According to mBJ, orthorhombic Cs1 K1 Si1 Te4 Zn1 (I222, #23) has a hole mass (harmonic mean over directions) of 0.704 m_e. According to MS-B86bl, tetragonal Cl2 Cs2 K2 O1 (I4/mmm, #139) (remark: doubtful) has a hole mass (harmonic mean over directions) of 2.054 m_e.